When gaseous SeOF (name: fluorooxoselenium) is calculated with CCSD(T)//ωB97X-D3(BJ), the adiabatic electron affinity EA_ad is 1.78 eV.
We ran r²SCAN+rVV10 on an inhibitor layer of CF3COOH (bound by CF3COOH → C2OF3* + O* + ½ H2) on bare W(110) slab (1.48 nm² cell, 0.7 molecules per nm²) (remark: the first product reacted further) and found that its fractional surface coverage by the molecules' van der Waals spheres is 0.19, its largest opening diameter is 8.8 Å and its average adsorbate height above the surface (to the top atom of each molecule) is 3.7 Å.
When the reaction Ru(CH2CHCH2)2* + O* → Ru(CH2CHCH2)(CH2CHCH)* + OH* on the Ru(0001) surface is calculated with optB88-vdW//rev-vdW-DF2 (remark: this method puts whole depositions too far uphill), the surface reaction energy ΔE, each adsorbate in its own cell is 0.15 eV.
We ran B2GP-PLYP-D3(BJ)//ωB97X-D3(BJ) on the appearance of H⁺ from gaseous Ge(O)H2 under electron impact (co-products: Ge(O)H + 2 e⁻) (remark: not checked against measurements) and found that its thermochemical threshold at 0 K is 16.57 eV.
When the insertion reaction MoF6 + SiCl2 → Mo(SiCl2F)F5 in the gas phase is calculated with transition-state theory with Eckart tunneling on r²SCAN-D4//ωB97X-D3(BJ) (remark: the same calculation in ωB97M-V missed its lab check on rates; may be far slower at low pressure), the log10 rate constant (cm3 molecule-1 s-1, 100 °C, high-P limit) is -18.2, the log10 rate constant (cm3 molecule-1 s-1, 200 °C, high-P limit) is -17.3, the log10 rate constant (cm3 molecule-1 s-1, 300 °C, high-P limit) is -16.8 and the log10 rate constant (cm3 molecule-1 s-1, 400 °C, high-P limit) is -16.3.
We ran DFT (r2SCAN) on an O atom (bonded to 3 In and 1 Ga; to 4 In and 1 Ga without the defect; 2.87 Å from the defect) at an O vacancy holding two H (charge +2; as one H on metal and a hydroxyl; the missing O was bonded to 4 In; nearest metals In at 2.1 Å, In at 2.2 Å, In at 2.3 Å, In at 2.6 Å and In at 3.6 Å) in a-In-Ga-O (cation ratio In:Ga = 2:1) (remark: such values missed their lab check; a learned potential made the glass) and found that its C_Q(¹⁷O) is 0.85 MHz and its η_Q is 0.87.
When HfCl4 adsorbed on a full inhibitor layer of bis(dimethylamino)dimethylsilane (bound by SiMe2(NMe2)2 + 2 H* → SiC4H13N* + C2H7N; 2.0 per nm²) on amorphous WO3 with 4.1 OH per nm² (a model of tungsten's native oxide) (1.46 nm² cell) is calculated with transition-state theory on ωB97M-V//r²SCAN+rVV10 (remark: not checked against measurements; one patch of a glass that a learned potential made; other bonds change too; with estimated vibrations), the Arrhenius parameter E_a of molecular desorption at 250 °C is 1.49 eV, the log10(k_des/s⁻¹) for molecular desorption at 150 °C is 0.1, the log10(k_des/s⁻¹) for molecular desorption at 250 °C is 3.5 and the log10(k_des/s⁻¹) for molecular desorption at 350 °C is 5.8.
When the reaction N-H* + WOCl4 → N-WOCl3* + HCl on amorphous Si3N4 with 4.3 NH2 and 4.3 NH per nm² (1.16 nm² cell, gas at 10 Pa) is calculated with transition-state theory on HSE06-D3(BJ)//r²SCAN+rVV10 (remark: r2SCAN+rVV10 missed its lab check on sticking probabilities; includes a surface proton's move; its edge-sharing tetrahedra may be unusually reactive; one patch of a glass that a learned potential made; the saddle may be that of another motion; the slab has a lower form), the log10 of net reaction events per site per second at 150 °C, disregarding competing reactions is -0.1, the log10 of net reaction events per site per second at 250 °C, disregarding competing reactions is 2.9, the log10 of net reaction events per site per second at 350 °C, disregarding competing reactions is 4.0 and the log10 of net reaction events per site per second at 450 °C, disregarding competing reactions is 4.0.
We ran rev-vdW-DF2 on the reaction ScCp2Cl* + H* → ScCpCl* + CpH* on Al/Sc-terminated Al3Sc(111) (remark: this method puts whole depositions too far uphill) and found that its surface reaction energy ΔE, each adsorbate in its own cell is 0.05 eV.
When the reaction Si-C + H2O → Si-OH + H-C of one molecule with one Si-C bond in hydrogen-free a-SiOC containing 9 at.% carbon (Si42C10O64 cell) (at one 1.98 Å bond picked for a low product, with the attacked Si bonded to 3 O and 1 C, and the leaving C to 4 Si at angles of 108°, 108° and 120° to the bond) is calculated with PBE0-D3(BJ) on r²SCAN+rVV10 geometries (remark: barely checked against measurements; the glass is a bond-switching model; other bonds change too; probably about 0.2 eV too low, to judge by coupled cluster on molecules; the highest of 3 saddles; includes the molecule's move from another atom, where it may react more easily; a higher saddle may lie on the way), the reaction barrier measured from the molecule's most stable state beside the bond is 1.25 eV.
When Fe on Ga's site in InGaZnO4 (space group P2/m) (Ga and Zn ordered in rows, charge +1, spin 2, about Cs symmetry) is calculated with r²SCAN on HSE06 geometries, the total iron spin population is 3.38 electrons, the total gallium spin population is 0.02 electrons, the total indium spin population is 0.01 electrons, the total oxygen spin population is 0.55 electrons and the total zinc spin population is 0.04 electrons.
We ran r²SCAN-D4//ωB97X-D3(BJ) on gaseous GeS (name: germanium monosulfide) (remark: not checked against measurements) and found that its adiabatic ionization energy is 9.98 eV, its E(neutral) − E(anion) with both at the neutral equilibrium geometry is 0.60 eV, its adiabatic electron affinity EA_ad is 0.75 eV and its anion vertical electron detachment energy (VEDE) is 0.82 eV.
We ran scalar-relativistic ωB97M-V on a pair of neutral I and Au atoms in vacuum (lowest electronic state found, relative to the separate atoms) (remark: not checked against measurements) and found that its interatomic potential at 0.4 Å is 8906.8 eV, its interatomic potential at 0.45 Å is 6226.8 eV, its interatomic potential at 0.5 Å is 4511.1 eV, its interatomic potential at 0.6 Å is 2531.9 eV, its interatomic potential at 0.7 Å is 1467.7 eV and its interatomic potential at 0.8 Å is 881.9 eV.
When the InCl3···SiCl2 reactant complex on the gas-phase insertion pathway to In(SiCl3)Cl2 (singlet) is calculated with PW6B95-D3(BJ)//ωB97X-D3(BJ) (remark: not checked against measurements), the enthalpy at 298 K with respect to the infinitely separated reactants is -77.3 kJ mol⁻¹.
We ran RPBE//rev-vdW-DF2 on chain-C6 adsorbed on Si-terminated CoSi2(111) (chain-C6: a chain of bare carbon atoms) (remark: the same calculation in rev-vdW-DF2 missed its lab check; the surface itself rearranges) and found that its formation energy referenced to gas-phase CH4 and H2 is 13.33 eV.
We ran RPBE//r²SCAN+rVV10 on the etch step F2(g) → F (on a further Si) + F (on a further Si and its neighbour Si), with the surface's Si-Si parted (the first reaction of F2 near the C-Si dimer bond of (*Si)2(*SiF)CF; C in place of the reacting Si atom) on (2×1) Si(100) with one fluorine atom chemisorbed on each atom of the surface dimers (1.18 nm² cell) (remark: r2SCAN+rVV10 missed its lab check on barriers; another bond may react more easily) and found that its reaction barrier measured from the adsorbed initial state is 0.05 eV, its relative TS energy (separated reactants = 0) is 0.22 eV, its activation energy of the reverse reaction is 5.30 eV and its overall forward barrier (maximum energy rise between any two states in reaction order) is 0.22 eV.
We ran BEEF-vdW on rescaled rev-vdW-DF2 geometries on As in place of one Cu atom 2.1 Å below the Cu(111) surface (remark: the same calculation in rev-vdW-DF2 missed its lab check on pure metals) and found that its ΔE for host + AsH3(g) → host with As in place of one Cu + 3/2 H2(g) + Cu(s) is -0.42 eV and its segregation energy relative to the equivalent site 4.1 Å below the surface (negative if this site is favored) is 0.01 eV.
We ran PBEsol + Boltzmann transport with a constant relaxation time on LaOsSi3 (space group I4mm) (r2SCAN structure) (remark: the same calculation in r2SCAN missed its lab check on Hall coefficients for a constant mean free path) and found that its low-field ordinary Hall constant at 295 K for a field applied along the a direction (positive if hole-like) is 2.50 ×10⁻¹⁰ m³/C, its low-field ordinary Hall coefficient R_H at 295 K for B ∥ c is 2.91 ×10⁻¹⁰ m³/C and its ordinary ⟨R_H⟩ (295 K, B → 0, orientation average) is 2.63 ×10⁻¹⁰ m³/C.
When the reaction Co(tmeda)(C2H4)Cl* → Co(tmeda)Cl* + C2H4* on Al/Co-terminated CoAl(110) (tmeda: tetramethylethylenediamine) is calculated with harmonic transition-state theory on rev-vdW-DF2 (remark: this method missed its lab check on barriers), the 300 °C reverse rate constant per site at unit coverages, log10(k/s⁻¹) is 3.3.
When an O vacancy with added NH near the a-Al2O3/a-InGaZnO4 interface (0.2 Å into the amorphous InGaZnO4 from interface 1) is calculated with hybrid DFT (HSE06) (remark: one site in one model; this method missed its lab check), the 14N isotropic hyperfine interaction at the main spin-bearing atom, charge state +1 is 28.0 MHz.
We ran DFT (r2SCAN) on an O atom (bonded to 1 In and 2 Ga; 2.77 Å from the defect) at interstitial H (charge -1; as H on metal; nearest metals Ga at 1.6 Å, In at 2.2 Å, Ga at 3.0 Å, Zn at 3.0 Å and Ga at 3.3 Å) in a-InGaZnO (In:Ga:Zn = 2:3:1) (remark: not checked against measurements; a learned potential made the glass; usually not the lowest form at this charge; includes a lasting rearrangement of the glass; without the cell's charged background, about 0.2 eV higher per unit of positive charge; with the core hole its sign may differ) and found that its ΔE_B(O 1s, initial state) with respect to the pristine-film O average is 0.53 eV and its O 1s BE shift (initial state only, same atom, defective minus pristine) is -0.01 eV.
We ran transition-state theory on optB88-vdW//r²SCAN+rVV10 on the reaction O-H* + AlCl3 → O-AlCl2* + HCl on methylated a-SiO2 (SiOCH model) with 2.8 Si-CH3 and 1.4 OH per nm² (1.45 nm² cell, gas at 10 Pa) (remark: r2SCAN+rVV10 missed its lab check on sticking probabilities; a lower path may exist; one patch of a glass that a learned potential made; the slab may have a lower form) and found that its Arrhenius activation energy referenced to the adsorbed state at 250 °C is 0.58 eV, its log10(k/s⁻¹) from the adsorbed state at 250 °C is 7.2, its log k_b (base 10, backward reaction, s⁻¹) at 250 °C is 11.8 and its log10 of the reactive uptake coefficient at 250 °C is 0.0.
When the gas-phase reaction Ir(MeCp)(chd) → Ir(cyclo[CH2CHCHCHCHCH])(MeCp) + H (chd: 1,3-cyclohexadiene) is calculated with RPBE//PBE0-D3(BJ) (remark: not checked against measurements), the molar enthalpy of reaction at 298 K is 341.1 kJ mol⁻¹.
When an O atom (bonded to 1 In and 4 Zn; to 1 In and 3 Zn without the defect; 3.36 Å from the defect) at an O vacancy (charge +2; the missing O was bonded to 2 In and 2 Zn; nearest metals In at 1.6 Å, Zn at 2.8 Å, In at 2.8 Å, Zn at 3.2 Å and Zn at 3.2 Å) in a-In-Zn-O (cation ratio In:Zn = 1:3) is calculated with LAK on r²SCAN geometries (remark: such values missed their lab check; a learned potential made the glass; includes a lasting rearrangement of the glass), the C_Q(¹⁷O) is 2.17 MHz.
When anion dissociation (SiBrI⁻ → SiI⁻ + Br, gas phase) is calculated with ωB97M-V//ωB97X-D3(BJ) (remark: not checked against measurements), the dissociation energy D_0 is 3.74 eV.
When Al(CH3CH(CH3)O)Cl2 adsorbed on Al-terminated Al3Ti(110) is calculated with optB88-vdW//rev-vdW-DF2 (remark: the same calculation in rev-vdW-DF2 missed its lab check on binding energies), the harmonic Gibbs free energy of adsorption at 10 Pa and 200 °C is -1.30 eV, the harmonic Gibbs free energy of adsorption at 10 Pa and 300 °C is -1.01 eV and the harmonic Gibbs free energy of adsorption at 10 Pa and 400 °C is -0.73 eV.
When N in place of O in the a-HfO2 stack between TaN(001) electrodes (2.1 Å from the electrode's outer plane at interface 1, at a site bonded to 3 Hf + 1 Ta, 8.0×10¹³ per cm²) is calculated with hybrid DFT (HSE06) (remark: one site in one model; only its sign was checked against measurements), the ΔΦ_B,n (> 0 when the effective work function increases) is 0.15 eV.
We ran r²SCAN ΔSCF on r²SCAN+rVV10 geometries on a Br atom (bonded to Hf) of intact adsorbed HfBr4 on Mo(110), with half a layer of O in threefold hollows (2×1) (coverage 0.89 per nm²) (remark: not checked against measurements; partly dissociated, with a bond stretched by over 18%) and found that its ΔBE(Br 3d5/2) vs. Br bonded to Hf in HfBr4(g) (adsorbate-free surface work function Φ added) is -2.09 eV, its initial-state part of BE(Br 3d5/2) + Φ(adsorbate-free surface) − BE(3d5/2 of Hf-bonded Br in HfBr4 gas) is -0.42 eV and its Br 3d5/2 core-level shift minus its initial-state part, both relative to Br bonded to Hf in gas-phase HfBr4 and with the adsorbate-free surface work function added is -1.67 eV.
When N2 adsorbed on Si-terminated ZrSi2(021) (axes c < a < b) is calculated with rev-vdW-DF2, the shortest N–Zr bond length between adsorbate and surface is 2.35 Å and the intramolecular N–N bond length of the adsorbed species is 1.11 Å.
We ran hybrid DFT (HSE06) on the H interstitial adjacent to a substitutional B impurity at the C site (H_i–B_C) in 3C-carborundum (space group F-43m, cubic) (in its lowest form at each charge) (remark: not checked against measurements) and found that its relaxation volume ΔV_rel of the +1 charge state, Fermi energy at the valence band edge is 6.1 Å³, its relaxation volume ΔV_rel of the +1 charge state, Fermi energy at the conduction band edge is 5.7 Å³, its lowest (most negative or least positive) strain derivative of the formation energy among defect orientations, (001) biaxial tension, charge state +1, Fermi level at the valence band maximum is -125 meV/%, its maximum dE_f/dε over defect orientations for biaxial tensile strain in the (001) plane, q = +1, E_F at the VBM is -112 meV/%, its strain derivative of the defect formation energy for uniaxial stress along [110] (tensile strain positive), charge state +1, E_F at the VBM, minimum over defect orientations is -115 meV/% and its maximum strain derivative of the defect formation energy over orientations, uniaxial tension along [110], charge state +1, Fermi level at the VBM is -18 meV/%.
We ran HISS on an O vacancy near the SiO2/Si3N4 interface (4.0 Å into the amorphous SiO2 from interface 1, at a site bonded to 2 Si, Fermi level at the VBM of amorphous Si3N4, against O2 molecules) (remark: one site in one model; not checked against measurements) and found that its E^f (q = 0) is 5.17 eV.
We ran DFT (PBEsol) on Pca2₁ Hf0.5Zr0.5O2 with 12.5% Sb on cation sites, compensated by vacancies on 3.12% of O sites (stress-free, one quasi-random Hf14Zr14Sb4O62 cell, uniform polarization reversal through the tetragonal structure) (remark: not checked against measurements) and found that its switching barrier E_b is 46.2 meV per formula unit, its energy difference between the reversed and initial states at fixed dopant positions is 25.8 meV per formula unit and its ferroelectric polarization P_s along c, half of the total reversal 2P_s is 38.4 μC cm⁻².